Simulation summary

| Compound | Symmetry | Method | Remark | Mixing energy relative to CdHg3Se4 and CdHg3S4 in the P-43m structure [meV/atom] |
|---|---|---|---|---|
| Cd1 Hg3 S2 Se2 | Cmm2, #35 | AM05 | doubtful: it includes the strain energy of another functional's geometry | 5.401 |